DFT results

According to r2SCAN, a Mo interstitial (Mo_i) in InAlP2 [P-4m2, tetragonal] (remark: the spin is unsure; a lower state may be missing) has a local moment on the Mo atom (charge +1, in its PAW sphere) of 0.74 μB.